First-principles data

LaY4Al2 (R-3m)
functional: r2SCAN
average DOS within approximately ±0.2 eV of the Fermi level: 0.820 states/eV per atom

tetragonal Ru2AlSi(110) (P4/mmm, tetragonal), 8.3-Å-thick slab
functional: PBEsol
remark: doubtful
average DOS within approximately ±0.2 eV of the Fermi level: 0.645 states/eV per atom